According to DFT-r2SCAN, calcite LuBO₃ (temperature: 100) has a lattice thermal conductivity along the most conductive direction at 100 K (BTE, r2SCAN) of 38.86 W/(m·K), an average LTC at 100 K excluding isotope scattering, from r2SCAN Boltzmann transport calculations of 35.97 W/(m·K), a Γ_4ph/Γ_total of heat-carrying phonons at 100 K (r2SCAN, BTE) of 1.2 %, a phonon mean-free-path at a normalised accumulated thermal conductivity of 0.5 at 100 K (Peierls–Boltzmann equation, r²SCAN) of 308.5 nm, a r2SCAN-BTE κl ∥ a at 100 K of 34.46 W/(m·K) and a component of the lattice thermal conductivity tensor along b at 100 K (DFT-r2SCAN, BTE) of 34.46 W/(m·K).
At the DFT-r2SCAN level, a (221)-oriented NbHf₂Si₂ surface (P4/mbm) shows a surface energy σ of 2.38 J m-2.
At the r2SCAN with the coupling to phonons level, ZrSc₅N₆ (C2/m) shows an electronic heat capacity coefficient calculated with r2SCAN, after any correction for spin-orbit interaction of 4.39 mJ/(mol K²).
According to DFT-r2SCAN, Mn₂SiO₄ (R-3) has a bulk modulus B of 114 GPa. Experiment gives Mn2SiO4 (olivine, Pnma) a bulk modulus of 128.8 GPa (single crystal, 298 K, adiabatic, Hill average of single-crystal constants, resonance).